## Mn2FeCr3O8 (space group R-3m)
r2SCAN+U results
volume per atom: 10.8 Å³ per atom

## HfN4Na2Np (space group P2/m)
r2SCAN shifted to the HSE06 gap results
theoretical absorption threshold measured from the band-gap energy: 0.56 eV
E_onset (direct absorption, α = 10/μm): 2.88 eV
α_dir(589 nm): 0.00 per μm
theoretical maximum power conversion efficiency of a 0.5 μm thick solar cell from direct absorption: 10.2 %